When AlGaN2(10-10) with a PdTe2 overlayer is calculated with DFT-r2SCAN, the specific interface energy γ_i is 1.74 J m-2.
When Re3B on ZnO(10-10) is calculated with r2SCAN with HSE06 band edges (remark: this method failed its lab check), the n-SBH is -0.03 eV and the p-SBH is 2.53 eV.
When the CoAl(110)–TiAl-terminated Ti3AlC(001) (antiperovskite structure) interface is calculated with r2SCAN+rVV10, the interfacial spacing d is 2.14 angstrom.
We ran r2SCAN with HSE06 band edges on ZnO(0001) with a TiSb2 overlayer (remark: this method failed its lab check) and found that its n-SBH is -0.73 eV and its p-SBH is 3.23 eV.
We ran r2SCAN+rVV10 with HSE06 band edges on YCuS2(100) covered by Al2Ge2O7(11-1) and found that its valence band step from YCuS2 to Al2Ge2O7 is -2.98 eV and its conduction band step from YCuS2 to Al2Ge2O7 is 0.02 eV.
When diamond(001) with a LaIr2 overlayer is calculated with DFT-r2SCAN, the specific interface energy γ_i is 4.55 J m-2.
We ran r2SCAN with HSE06 band edges on F-terminated diamond(001) with an YRh overlayer (remark: this method failed its lab check) and found that its n-SBH is 0.44 eV and its p-SBH is 4.86 eV.
When WGe2 on 4H-SiC(000-1) is calculated with r2SCAN with HSE06 band edges (remark: this method failed its lab check), the n-SBH is 1.82 eV and the p-SBH is 1.31 eV.
We ran HSE06 + spin-orbit coupling on an AlP0.625As0.375/Ga0.75In0.25P heterostructure on AlP(110) and found that its conduction band step from AlP0.625As0.375 to Ga0.75In0.25P is 0.401 eV, its valence band step from Ga0.75In0.25P to AlP0.625As0.375 is -0.395 eV, its calculated bandgap of AlP0.625As0.375 is 1.911 eV and its calculated bandgap of Ga0.75In0.25P is 1.916 eV.
We ran DFT-r2SCAN on Si(111) with a C49-TiSi2 overlayer, with interfacial In and found that its specific interface energy γ_i is 1.42 J m-2.
When a crystalline Zr3TiN4/amorphous HfSiO4 stack, with 7 interfacial O atoms per nm² is calculated with r2SCAN with HSE06 band edges (remark: a learned potential made the glass; doubtful), the p-SBH is 3.948 eV.
We ran DFT-HSE06 on TiN(111)/4H-SiC(0001) contact with interfacial Al_Si substitution (3.05×10¹⁴ atoms/cm²) (remark: the reference site may not be converged; an idealized interface; the same calculation in r2SCAN failed its lab check on Si and Ge) and found that its dopant energy at the interface minus that in bulk 4H-SiC is -0.82 eV.